Calculated properties

- rhombohedral Ba2NiCu in R3m, neutral copper vacancy, supercell of 28 atoms: MS-PBEl electronic DOS in a window of about ±0.4 eV centered on the Fermi energy 0.820 states/eV per atom
- tetragonal NiAgAl2 in P4/mmm: MACE-MPA-0 (machine-learned potential) formation energy -0.34 eV/atom
- trigonal Sr2YS3 in P-3m1, neutral interstitial xenon atom, supercell of 24 atoms: HSE12s+SOC electronic DOS in a window of about ±0.4 eV centered on the Fermi energy 0.218 states/eV per atom
- rhombohedral NaBiF6 in R-3, substitutional barium on the sodium site, 1 out of 4: DSH (remark: doubtful: the k-mesh, or the interpolation on it, may be too coarse) computed gap between the highest occupied and lowest unoccupied levels 0.423 eV
- rhombohedral GaAl2B2As5 in R3m, (11-20) facet, 3.8-Å-thick slab: rev-vdW-DF2 IP 5.36 eV
- tetragonal RuNbO4 in P-42_1m, (001) facet, 11.5-Å-thick slab: HISS (remark: doubtful: it includes the strain energy of another functional's geometry) specific surface energy 1.82 J/m2
- hexagonal ZrCuGa in P-6m2, neutral native copper interstitial, supercell of 36 atoms: r2SCAN meta-GGA maximum displacement of a host atom from its unrelaxed position 0.352 Å
- orthorhombic HgP2 in Pna2_1, (100) facet, 9.8-Å-thick slab: GGA-PBEsol computed lowest direct bandgap 1.479 eV
- orthorhombic GaB4As5 in Imm2, (100) facet, 3.5-Å-thick slab: WC IP 5.43 eV
- tetragonal BaBiS2F in P4/nmm, (100) facet, 10.3-Å-thick slab: GGA-PBEsol electron affinity χ 4.39 eV
- Ti2TaNbC4 in I4/mmm, P substituting for C (next to 2 Nb, 2 Ta and 2 Ti), 1 in 16: GGA-PBEsol electronic DOS in a window of about ±0.4 eV centered on the Fermi energy 0.295 states/eV per atom
- MgInSnBi, (110)-cut slab, around 7 Å in thickness, indices relative to the ordered structure's axes, outermost In exchanged for Tl: vdW-DF3-opt1 workfunction 4.13 eV